crystal	symmetry	functional	ε′(633 nm)	Im(ε) at 633 nm
DyAgPb	P6<sub>3</sub>mc	DFT (r2SCAN)	8.6	31
RbZr<sub>2</sub>Se<sub>6</sub>	Immm	r2SCAN+rVV10	4.8	3.6
Sc3AlO	Cmmm	DFT (r2SCAN)	3.6	19
RhAuZn<sub>2</sub>	P4/mmm	DFT (r2SCAN)	-11	16
Ca2Cu3ZnAs4	P-4m2	DFT (r2SCAN)	11	9.2
MgAu3In	Cm	DFT (r2SCAN)	-23	24
B2 MgAu	-	DFT (r2SCAN)	-32	14
Ag<sub>2</sub>RhIn	P4/mmm	DFT (r2SCAN)	-2.1	15
In<sub>2</sub>Ga<sub>3</sub>Bi<sub>2</sub>	C2/m	r2SCAN+rVV10	-28	26
ZrSiAs	Pnma	DFT (r2SCAN)	15	15
SrRh2Zn	R-3m	DFT (r2SCAN)	1.6	11
BaMgIr	P4/nmm	DFT (r2SCAN)	4.3	20